First-principles data

According to r2SCAN meta-GGA, ScTiRuIr (space group F-43m) has a perceptual lightness L* of 77, a CIELAB red-green coordinate a* of 2, a CIELAB b* of 2 and a C* value in CIELAB color space of 3.